We ran r²SCAN on PtAu7In2 (Pm) and found that its shear modulus is 23 GPa and its Young's modulus is 67 GPa.

We ran r²SCAN on Sc₃Ni₄Si₄ (Immm, No. 71) and found that its shear modulus is 102 GPa and its Young's modulus is 249 GPa.

We ran r²SCAN on Th₄Pa₃Ru₃ (Pnma, No. 62) and found that its shear modulus is 31 GPa and its Young's modulus is 83 GPa.

We ran r²SCAN on CsLiF₂ (C2/c, No. 15) and found that its shear modulus is 11.8 GPa and its Young's modulus is 32 GPa.

We ran r²SCAN on Li₂TiO₃ (C2/c, No. 15) and found that its shear modulus is 98.2 GPa.

We ran PBE on HoAl4 (Imma) and found that its shear modulus is 49.5 GPa and its Young's modulus is 122 GPa.

We ran r2SCAN+rVV10 on SrLu2Se4 (Pnma) and found that its shear modulus is 34 GPa and its Young's modulus is 85 GPa.

We ran r²SCAN on Li3ScCl6 (C2/m) and found that its shear modulus is 16 GPa and its Young's modulus is 39 GPa.